Computed values

Formula, Space group, System, Method, Remark, Result
AlGa3Se6, #8, -, PET-MAD-S 1.6 (machine-learned potential), -, isotropic shear modulus μ (Hill approximation) 18.15 GPa; VRH Young's modulus 44.94 GPa; highest Gamma-point phonon wavenumber of the calculated cell 413.1 cm-1; enthalpy of mixing ΔH_mix from the I41md end members Ga2Se3 and Al2Se3 0.162 meV per atom; isotropic Poisson ratio (VRH) 0.238; longitudinal wave speed c_L in a polycrystal 3.533 km/s
SrCaGe, P4/nmm, "(100) surface, 12.2 Å film", DFT-HSE06, -, electron affinity (EA) 2.60 eV
Ta2Nb2Ir5, #71, -, DFT-HSE06, -, mean atomic volume 15.7 Å³ per atom
Ga2Al2Te3Se3, #1, -, PBEsol+D3(BJ), doubtful: it includes the strain energy of another functional's geometry, enthalpy of mixing ΔH_mix from the Cc end members GaAlTe3 and GaAlSe3 19.64 meV per atom
Sr2Au4InSi3, #115, "neutral vacant gold site (Vac_Au) (site 1 of 3), 30-atom supercell, elemental reference states", optPBE-vdW, doubtful: it includes the strain energy of another functional's geometry, E_f 1.00 eV
MgPt5Ag2, #139, -, PET-MAD-S 1.6 (machine-learned potential), -, formation energy -0.29 eV/atom
Sn2S3Te, -, isolated sheet, DFT-PBEsol, -, electron affinity (EA) 5.35 eV
Zn3Se2Te (1 0 0), #119, 6.1 Å thick layer, N12, -, valence band maximum below the vacuum level 5.14 eV
W2Mo13, #2, "neutral vacant tungsten site (Vac_W), calculated in a cell of 30 atoms", DFT-PBEsol, -, electronic density of states near the Fermi level (within about 0.4 eV) 0.653 states/eV per atom
Ni5In3Sn2, Cmcm, -, PET-OMat-S (machine-learned potential), -, mean atomic volume 16.4 Å³ per atom
Ca3Ir2B, #15, -, DFT-HSE06, -, electronic density of states near the Fermi level (within about 0.4 eV) 0.371 states/eV per atom
Ti2MnFe (1 1 0), #225, 4.1 Å thick layer, DFT-PBEsol, -, calculated VBM–CBM gap 0.00 eV
Mg2Pd9In, #123, "substitutional tin on the indium site (Sn_In), substituted fraction x = 1/4", DFT-PBEsol, -, substitution energy E_sub -0.38 eV
ScZrCu4Ga2 (11-20), #187, 4.2 Å thick layer, DFT-HSE06, -, electronic density of states near the Fermi level (within about 0.2 eV) 0.425 states/eV per atom
NbMoSn4, #140, -, DFT-HSE06, -, electronic density of states near the Fermi level (within about 0.4 eV) 0.447 states/eV per atom; isotropic shear modulus μ (Hill approximation) 73.41 GPa; VRH Young's modulus 183.2 GPa; elastic tensor component C11 211.7 GPa; elastic tensor component C12 62.83 GPa; elastic tensor component C13 72.26 GPa
Cs2Na3Br5, #12, -, DFT-PBEsol, doubtful, directional harmonic mean hole mass ⟨1/m_h*⟩⁻¹ 1.341 m_0
Mg2CdZn2Se5 (11-20), #160, 6.2 Å thick layer, HISS, -, electron affinity (EA) 3.29 eV
AgNiSO4F, P-1, "neutral Ni-on-S antisite, 32-atom cell", DFT-r2SCAN, doubtful, total spin moment per cell 4 μ_B
Zr6CN2 (10-10), #162, 14.7 Å thick layer, DFT-HSE06, -, electronic density of states near the Fermi level (within about 0.2 eV) 0.635 states/eV per atom
Ga7P4As3, #8, "neutral vacant gallium site (Vac_Ga) (site 6 of 7), calculated in a cell of 42 atoms", TPSSh, "doubtful: the moment doesn't fit the electron count, so bands are partly filled on this k-mesh", calculated largest energy gap near the Fermi level 0.837 eV; calculated energy separation between the highest filled and lowest empty states 0.000 eV; total spin moment per cell 1.5 μ_B; maximum spin magnetic moment on a single atom 0.199 μ_B
InGa4N5, #44, "substitutional carbon on the nitrogen site (C_N) (next to 2 Ga and 2 In), substituted fraction x = 1/15", DFT-HSE06, -, substitution energy E_sub 3.32 eV
WSnS4, #59, "isolated sheet, 3 ML", r²SCAN+rVV10+SOC, -, workfunction 6.07 eV
Lu5ScRu4Al2, #139, -, PET-OMAD-S (machine-learned potential), -, transverse elastic wave velocity in the polycrystal 2.261 km/s; elastic-constant Debye temperature T_D 282.8 K
YAgPb2S4, #10, -, DFT-PBEsol, -, bulk modulus B 70 GPa